K2CdSb2 (No. 12) / r2SCAN+rVV10 / opaque-surface solar absorptance α_sol 65 % / T_vis of a 10 nm film 42 % / hyperbolic bandwidth 0.00 eV / mean interband ε″ (800–2500 nm) 4.5
Tm4Zn5Ge6 (Cmc21) / DFT (r2SCAN) / opaque-surface solar absorptance α_sol 49 % / T_vis of a 10 nm film 16 % / hyperbolic bandwidth 0.00 eV / mean interband ε″ (800–2500 nm) 22
TaNiIrZn (No. 216) / DFT (r2SCAN) / opaque-surface solar absorptance α_sol 47 % / T_vis of a 10 nm film 22 % / mean interband ε″ (800–2500 nm) 50
Sr3Fe2RuO9 (P-3m1) / r2SCAN+U / opaque-surface solar absorptance α_sol 74 % / T_vis of a 10 nm film 51 % / hyperbolic bandwidth 0.00 eV / mean interband ε″ (800–2500 nm) 6.6
Ca2AuP (No. 38) / DFT (r2SCAN) / opaque-surface solar absorptance α_sol 63 % / T_vis of a 10 nm film 32 % / hyperbolic bandwidth 0.00 eV / mean interband ε″ (800–2500 nm) 7.6
Cu2ZnGeTe4 (I-42m) / r2SCAN+rVV10 / opaque-surface solar absorptance α_sol 66 % / T_vis of a 10 nm film 51 % / hyperbolic bandwidth 0.00 eV / mean interband ε″ (800–2500 nm) 7.8
Mn2CoAl (No. 216) / DFT (r2SCAN) / opaque-surface solar absorptance α_sol 47 % / T_vis of a 10 nm film 18 % / mean interband ε″ (800–2500 nm) 19
Y2ZrTe4 (No. 12) / r2SCAN+rVV10 / opaque-surface solar absorptance α_sol 65 % / T_vis of a 10 nm film 49 % / hyperbolic bandwidth 0.00 eV / mean interband ε″ (800–2500 nm) 13
SnP4 (No. 14) / DFT (r2SCAN) / opaque-surface solar absorptance α_sol 54 % / T_vis of a 10 nm film 27 % / hyperbolic bandwidth 0.00 eV / mean interband ε″ (800–2500 nm) 17
Ag2HgGeTe2S2 (No. 42) / r2SCAN+rVV10 / opaque-surface solar absorptance α_sol 69 % / T_vis of a 10 nm film 49 % / hyperbolic bandwidth 0.00 eV / mean interband ε″ (800–2500 nm) 3.1
RbLiSnSb2 (No. 119) / r2SCAN+rVV10 / opaque-surface solar absorptance α_sol 66 % / T_vis of a 10 nm film 46 % / hyperbolic bandwidth 0.00 eV / mean interband ε″ (800–2500 nm) 4.9
1T'-tungsten telluride (No. 11) / r2SCAN+rVV10 / opaque-surface solar absorptance α_sol 61 % / T_vis of a 10 nm film 40 % / hyperbolic bandwidth 0.00 eV / mean interband ε″ (800–2500 nm) 11